Calculated properties

crystal & system & functional & remark & number of contacts per unit area between film Ti and electrode Ru atoms [per nm²] & minimum Ti(film)–Ru(electrode) interatomic distance d_min [Å] & average Ti(film)–Ru(electrode) contact distance [Å] \\
\hline
a shorted capacitor of tetragonal (P4mm) BaTiO3 (001) between O-ended RuO2(110) electrodes & 11 cation planes thick, ending in TiO2, rutile RuO2 strained to fit the film, abrupt single-domain model, at the interface that the polarization points toward & r2SCAN+rVV10 & not checked against measurements & 15.3 & 2.99 & 3.31 \\